Task: estimate the harmonic transition-state theory on optB88-vdW//rev-vdW-DF2 result for the reaction Rh(hfac)(CO)2* → Rh(CO)2* + hfac* on Rh(211) precovered with 5.6 Al per nm² (1.78 nm² cell, hfac: hexafluoroacetylacetonate) (remark: the same calculation in rev-vdW-DF2 missed its lab check on clean surfaces' barriers; it may split as it lands; may be too fast, as any rise to the separated fragments isn't counted; DFT didn't follow the whole path).
Answer: log10 of the rate constant of the forward reaction in s⁻¹ at 200 °C -8.1, log10 of the rate constant of the forward reaction in s⁻¹ at 300 °C -4.4 and log10 of the rate constant of the forward reaction in s⁻¹ at 400 °C -1.7